DFT results

- orthorhombic CdBe₂S₂Se [Imm2, No. 44]: r²SCAN+D4 lowest optical phonon frequency at Γ (imaginary shown as negative) 85.43 cm^-1, relative permittivity ε_r (electronic contribution, averaged over directions) 5.590, static refractive index n(0) averaged over directions 2.364